At the PET-MAD-S 1.6+D3(BJ) (machine-learned potential) level, a neutral Ga vacancy (site 1 of 6) in ordered In₀.₁₂₅Ga₀.₇₅Al₀.₁₂₅Sb (No. 1) (32-atom cell, from the pure elements) shows a formation energy of 2.26 eV.